Q: What does r2SCAN+SOC give for HfZrSn (space group Pnma, no. 62) (remark: doubtful: it includes the strain energy of another functional's geometry)?
A: The ΔEf is -0.45 eV atom⁻¹.

Q: What does r2SCAN meta-GGA give for a sheet of ZrV2SnSe8 (space group C2) (1 layer) (remark: doubtful: it includes the strain energy of another functional's geometry)?
A: The ΔEf is -0.83 eV atom⁻¹.

Task: estimate the HSE06 hybrid DFT result for Zr3Pt3ZnAl2 (space group Amm2, no. 38) (remark: doubtful: it includes the strain energy of another functional's geometry).
Answer: ΔEf -1.13 eV atom⁻¹

Q: What does PET-MAD-S 1.6 (machine-learned potential) give for TaPt2 (space group Immm)?
A: The ΔEf is -0.79 eV atom⁻¹.

Task: estimate the r2SCAN meta-GGA result for Mg3InLa2PtLi (space group Cm).
Answer: ΔEf -0.47 eV atom⁻¹

Task: estimate the HSE06 hybrid DFT result for Y4Ag4Se3STe4 (space group Pm).
Answer: ΔEf -1.30 eV atom⁻¹

Task: estimate the r2SCAN meta-GGA result for Fe6Mn2Co (space group R-3, no. 148) (remark: doubtful: the cell isn't fully relaxed).
Answer: ΔEf 0.09 eV atom⁻¹

Q: What does DFT-LDA give for Sn2PbSi3C4Ge2 (space group P1, no. 1) (remark: doubtful: it includes the strain energy of another functional's geometry)?
A: The ΔEf is 0.64 eV atom⁻¹.

Task: estimate the GGA-PBEsol result for MnFe2B (space group I-4, no. 82).
Answer: ΔEf -0.28 eV atom⁻¹

Q: What does r2SCAN+SOC give for Ag2AuSn (space group Cmcm, no. 63) (remark: doubtful: it includes the strain energy of another functional's geometry)?
A: The ΔEf is 0.04 eV atom⁻¹.

Task: estimate the PET-OMat-S (machine-learned potential) result for Y2Cu6Al (space group P-3m1).
Answer: ΔEf -0.25 eV atom⁻¹

Q: What does PET-MAD-S 1.6 (machine-learned potential) give for VWSi4 (space group P4/mmm, no. 123)?
A: The ΔEf is -0.37 eV atom⁻¹.

Task: estimate the HSE06 hybrid DFT result for MgPd2 (space group Pnma, no. 62) (remark: doubtful: it includes the strain energy of another functional's geometry).
Answer: ΔEf -0.75 eV atom⁻¹

Task: estimate the PBEsol+D3(BJ) result for CdHgSSe (space group P3m1).
Answer: ΔEf -0.36 eV atom⁻¹

Q: What does TM give for BaSrFe4Se8 (space group P4/m, no. 83) (remark: not the ground state; doubtful: it includes the strain energy of another functional's geometry)?
A: The ΔEf is -0.69 eV atom⁻¹.

Q: What does mBEEF give for PbBi2Te2Se2 (space group P2/m, no. 10) (remark: doubtful: it includes the strain energy of another functional's geometry)?
A: The ΔEf is -0.29 eV atom⁻¹.

Task: estimate the GGA-PBEsol result for Ir2Sn (space group Pnma, no. 62).
Answer: ΔEf 0.03 eV atom⁻¹

Q: What does r2SCAN meta-GGA give for Ti2NbAl9 (space group Immm, no. 71)?
A: The ΔEf is -0.45 eV atom⁻¹.

Task: estimate the r2SCAN meta-GGA result for IrRh2Co4 (space group C2/m, no. 12) (remark: doubtful: it includes the strain energy of another functional's geometry).
Answer: ΔEf 0.04 eV atom⁻¹

Task: estimate the DFT-LDA result for Ti4SnC2Se (space group P-6m2, no. 187) (remark: doubtful: it includes the strain energy of another functional's geometry).
Answer: ΔEf -1.00 eV atom⁻¹

Q: What does SevenNet-0 (machine-learned potential) give for Ni2AuSn2 (space group P3m1)?
A: The ΔEf is -0.22 eV atom⁻¹.

Q: What does optPBE-vdW give for Sc2SbSe (space group Pnma, no. 62) (remark: doubtful: it includes the strain energy of another functional's geometry)?
A: The ΔEf is -1.33 eV atom⁻¹.

Q: What does PBEsol+D3(BJ) give for In7Sn5 (space group Pmm2, no. 25)?
A: The ΔEf is -0.05 eV atom⁻¹.

Task: estimate the rVV10 result for SrIrO3 (space group P63mc).
Answer: ΔEf -1.75 eV atom⁻¹